Simulation summary

r²SCAN gives HfTi$_{3}$W$_{4}$As$_{8}$ in #8 a theoretical density of 10.09 g cm⁻³, a mean nearest-neighbour distance of 2.525 Å, an a-axis lattice constant of 12.31 Å, a unit-cell parameter b of 6.884 Å, a c of 8.895 Å and a β (conventional cell) of 133.6 °.

r²SCAN gives Y$_{2}$BiSbO$_{6}$ in #146 a theoretical density of 5.781 g cm⁻³ and an a-axis lattice constant of 6.194 Å.